## Mg2NiO3 in C2/m, (131) surface, ending in Mg2NiO3 over Mg2NiO3, from the bulk band edges
HSE06 results
E_vac − E_CBM: 0.38 eV

## CsCuUSe3 in Cmcm, (010) surface, ending in Cs over 2 Se, from the bulk band edges
r²SCAN+rVV10 results
E_vac − E_CBM: 1.72 eV

## IrPSb(0 0 1) slab in P2₁/c, No. 14, terminated by Sb over P, from the bulk band edges
r2SCAN results
E_vac − E_CBM: 3.99 eV

## YVO4 in Cmcm, (001) surface, ending in half a plane of Y over O, from the bulk band edges
HSE06 results
E_vac − E_CBM: 2.04 eV

## rubidium manganese chloride (Rb₃Mn₂Cl₇) in I4/mmm, No. 139, (1 0 1) slab, terminated by half a layer of Rb over Cl, Rb and Cl, from the bulk band edges
HSE06 results
E_vac − E_CBM: 1.09 eV

## As₂NiO₆(10-11) slab in P-31m, No. 162, terminated by O over O and As, from the bulk band edges
r²SCAN+U results
E_vac − E_CBM: 4.95 eV

## cubic O₆Pb₂ScTa(1 1 0) slab, terminated by half a layer of O over Pb₂ScTaO₂, from the bulk band edges
r2SCAN results
E_vac − E_CBM: 3.04 eV

## Ca2FeO3Cl in P4/nmm, (102) surface, ending in O over Fe, Ca, O and O, from the bulk band edges
r²SCAN+U results
E_vac − E_CBM: 2.01 eV

## gallium sulfide (GaS₂) in P-1, No. 2, (0 1 0) slab, terminated by S over S and 2 Ga, from the bulk band edges
HSE06 results
E_vac − E_CBM: 3.66 eV

## GaO₁₂P₃Zr₂(11-20) slab in R-3c, No. 167, terminated by 2 O over half a layer of O, P, half a layer of O, 2 P, 2 O and 4 O, from the bulk band edges
HSE06 results
E_vac − E_CBM: 5.48 eV

## α-Ba₂O₇P₂(0 1 1) slab, terminated by half a layer of Ba over O, from the bulk band edges
HSE06 results
E_vac − E_CBM: -0.98 eV

## RbTbS2 in R-3m, (10-14) surface, ending in S over RbTb, from the bulk band edges
r²SCAN+rVV10 results
remark: 4f levels left out
E_vac − E_CBM: 2.33 eV

## copper magnesium indium telluride (CuMgInTe₃) in Cm, No. 8, (0 1 0) slab, terminated by CuMgInTe₃ over CuMgInTe₃, from the bulk band edges
HSE06 results
E_vac − E_CBM: 3.89 eV

## C9H10CeNO12 in P-1, (010) surface, ending in half a plane of H over H, from the bulk band edges
r²SCAN+rVV10 results
E_vac − E_CBM: 3.76 eV

## Zr2Pt2GaBi in I-42d, (101) surface, ending in Pt over ZrBi, from the bulk band edges
r2SCAN results
E_vac − E_CBM: 3.34 eV

## cesium sodium chromium fluoride (Cs₂NaCrF₆) in R-3m, No. 166, (01-12) slab, terminated by Cs over F, from the bulk band edges
r²SCAN+U results
E_vac − E_CBM: 0.82 eV

## calcium zirconium selenide (Ca₆ZrSe₈) in Fm-3m, No. 225, (2 1 0) slab, terminated by Se over 2 Ca (out of Ca₂ZrSe₂), Se, Ca₂Se₂ (out of Ca₄Se₂) and Se, from the bulk band edges
r²SCAN+rVV10 results
E_vac − E_CBM: 3.12 eV

## B₄O₇Sn(1 0 0) slab in Pmn2₁, No. 31, terminated by SnO over B, from the bulk band edges
r2SCAN results
E_vac − E_CBM: 1.19 eV

## strontium copper oxide (SrCu₃O₄) in Cmmm, No. 65, (0 0 1) slab, terminated by half a layer of Sr over Cu₃O₄, from the bulk band edges
r2SCAN results
E_vac − E_CBM: 1.53 eV

## AgP₂S₆V(1 1 0) slab in P2/c, No. 13, terminated by half a layer of S over S, Ag, P, half a layer of S and S, from the bulk band edges
r²SCAN+rVV10 results
E_vac − E_CBM: 5.53 eV

## zircon LuO₄V(1 0 0) slab, terminated by O over LuVO₂, from the bulk band edges
r2SCAN results
E_vac − E_CBM: 4.77 eV

## B₃₆CSc₂Si₉(2 0 -1) slab in Cm, No. 8, terminated by 2 Sc over Si, from the bulk band edges
HSE06 results
E_vac − E_CBM: 3.85 eV

## alphaII-O₅PV(0 0 1) slab, terminated by O over V, from the bulk band edges
HSE06 results
E_vac − E_CBM: 6.01 eV

## lead tin sulfide (PbSnS₃) in Pnma, No. 62, (1 0 1) slab, terminated by Pb over half a layer of S, S, PbS and Sn, from the bulk band edges
HSE06 results
E_vac − E_CBM: 3.16 eV